Computed values

| formula | space group | system | functional | result |
|---|---|---|---|---|
| Ti(NO$_{3}$)$_{4}$ | P2$_{1}$/c | - | HSE | calculated energy band gap 4.69 eV |
| K$_{2}$Ge$_{2}$SiO$_{7}$ | P2$_{1}$ | (0 0 1) face | r²SCAN | ionization energy 3.95 eV |
| ZrSi$_{2}$O$_{6}$ | C2/c | - | HSE | calculated direct gap E$_{g}$^dir 6.88 eV |
| KIr$_{2}$B$_{2}$ | I4/mmm | - | r2SCAN+rVV10 | enthalpy of formation -0.28 eV atom⁻¹ |